First-principles data

- CdIn2O4 (I41/amd), C substituting for O, 1 in 16: DFT-PBEsol calculated gap between filled and empty levels 0.000 eV
- AgNi₂GaF₈ (Cmmm), neutral gallium-on-nickel antisite, 24 atoms per supercell: r2SCAN50 calculated gap between filled and empty levels 3.705 eV, net spin moment of the cell 5 μB, largest spin moment on one atom 1.869 μB